Computed values

Calculations on Bi16Sc15TaO48 (space group R3, no. 146) with r2SCAN yield a net spin moment of 0.00 μ_B/atom.

With r2SCAN, we obtain for Na2ZrN2 (space group P-3m1, no. 164) a net spin moment of 0.00 μ_B/atom.

Calculations on Nb18Ga11Sb (space group C2, no. 5) with r2SCAN yield a net spin moment of 0.00 μ_B/atom.

Calculations on La16Pd31B32C16Bi (space group I-42m) with r2SCAN yield a net spin moment of 0.00 μ_B/atom.

Calculations on Cs3Bi2I6Br3 (space group P-3m1, no. 164) with r²SCAN+rVV10 yield a net spin moment of 0.00 μ_B/atom.

Calculations on In3Te2 (space group P4/nmm) with r²SCAN+rVV10 yield a net spin moment of 0.00 μ_B/atom.

Calculations on LiLuS2 (space group R-3m, no. 166) with r²SCAN+rVV10 yield a net spin moment of 0.00 μ_B/atom.

Calculations on NaAg3Ta12O32 (space group P222, no. 16) with HSE06 yield a net spin moment of 0.00 μ_B/atom.

Calculations on RuHg7As16 (space group P1, no. 1) with r²SCAN+rVV10 yield a net spin moment of 0.00 μ_B/atom.

Calculations on NaLiAu2Ge2 (space group Pmn2_1, no. 31) with r2SCAN yield a net spin moment of 0.00 μ_B/atom.

With r²SCAN+rVV10, we obtain for CdPbSbP (space group Cc, no. 9) a net spin moment of 0.00 μ_B/atom.

Calculations on YNi4Ge2 (space group P4_2/mnm, no. 136) with r2SCAN yield a net spin moment of 0.00 μ_B/atom.